Computed values

Task: estimate the transition-state theory on ωB97M(2)//PBE0-D3(BJ) result for the gas-phase reaction GeCl3(O2CH) → GeHCl3 + CO2 (remark: not checked against measurements).
Answer: log10 k_uni (s⁻¹) in the high-pressure limit at 200 °C -10.3, log10 k_uni (s⁻¹) in the high-pressure limit at 300 °C -6.2 and log10 k_uni (s⁻¹) in the high-pressure limit at 400 °C -3.3

Q: What does HSE06 ΔSCF give for a Si atom (bonded to 3 O at 1.62 to 1.69 Å and 1 N at 1.67 Å; at the SiO2/HfO2 interface nearest the channel's lower face) in a stack of HfO2/N-incorporated SiO2 on (001) silicon (remark: atoms' shifts narrowly missed their lab check; one small model of the interface; the frozen core made Si's shifts 12% too large in test molecules)?
A: The Si 2p core-level shift with respect to the mean binding energy in the silicon interior is 3.25 eV.

Task: estimate the HSE06 + Boltzmann transport with a constant mean free path result for cubic ScRh3C (No. 221) (r2SCAN lattice parameters and atomic positions) (remark: not checked against measurements; its Fermi surface is small, so slight doping could change this greatly).
Answer: three-axis average of the transverse orbital MR at a field-mean free path product of 100 T nm 2.9 %, three-axis average of the transverse orbital MR at a field-mean free path product of 1000 T nm 140 %, ordinary (orbital) longitudinal magnetoresistance averaged over three axes at a field–mean-free-path product of 100 T nm 0.23 % and ordinary (orbital) longitudinal magnetoresistance averaged over three axes at a field–mean-free-path product of 1000 T nm 1.3 %

Q: What does r²SCAN+rVV10 give for a freestanding (0001)-oriented α-Al2O3 (corundum structure, R-3c) film 8 cation layers thick (indices defined for lattice constants 4.8, 4.8, 13.0 Å, nothing adsorbed) (remark: not checked against measurements)?
A: The bond length averaged over cation layer 1 as counted from each of the two surfaces is 1.798 angstrom, the bond length averaged over cation layer 2 as counted from each of the two surfaces is 1.901 angstrom, the bond length averaged over cation layer 3 as counted from each of the two surfaces is 1.903 angstrom and the bond length averaged over cation layer 4 as counted from each of the two surfaces is 1.898 angstrom.